Task: estimate the HSE06 on r2SCAN+rVV10 geometries result for Mg-doped, O-deficient tetragonal ZrO2 (P42/nmc) with Mg on 3.12% of cation sites and compensating vacancies on 1.56% of O sites (stress-free, Zr31MgO63 SQS supercell, one configuration) (remark: not checked against measurements).
Answer: E_HOMO − E_HOMO(polar Pca2_1 phase), anion-aligned -0.12 eV and anion-aligned conduction band edge, with the polar Pca21 phase's conduction band edge as zero 0.36 eV